DFT results

PtNi₂B in Cmcm, (001) facet, thickness t = 10.5 Å
functional: r²SCAN
DOS within ~0.2 eV of E_F: 0.574 states/eV per atom

CaWO₄ in C2/c, Zr-for-Ca substitution, 1 of 4 replaced
functional: optB88-vdW
remark: doubtful: it includes the strain energy of another functional's geometry
substitution energy E_sub: 1.8 eV

AgSbS₂ in Pnma, (100) facet, thickness t = 12.4 Å
functional: HISS
E_vac − E_VBM: 6.4 eV

SrSn₅Te₆ in C2/m, Al-for-Sn substitution (site 3 of 3), 1 of 15 replaced
functional: PBEsol
remark: doubtful
substitution energy E_sub: 0.5 eV